Calculations on LaCu2 in P6/mmm, hexagonal (uniaxial [0001] strain of +0.8%) with GGA-PBEsol yield a phonon-limited resistivity at 300 K of 17.7 μΩ cm.
Calculations on TiSiC2 in R3m (+1.5% biaxial strain in the (0001) plane) with GW (G0W0@PBE) yield a computed band gap of 1.84 eV.
Calculations on ordered Sr0.5Ca0.5 in P4/mmm, tetragonal with PET-OMAD-S (machine-learned potential) yield a volume of 45.9 Å³/atom.
Calculations on WTa2Pt in P4/mmm, tetragonal with GGA-PBEsol yield a resistivity times mean free path, ρλ (mean over directions) of 9.524 10⁻¹⁶ Ω m², a resistivity times mean free path, ρλ (in the basal plane) of 9.829 10⁻¹⁶ Ω m², a resistivity times mean free path, ρλ (along c) of 8.968 10⁻¹⁶ Ω m², a Poisson's ratio (Hill average) of 0.353, a longitudinal speed of sound in a polycrystal of 4.498 km/s and a transverse speed of sound in a polycrystal of 2.145 km/s.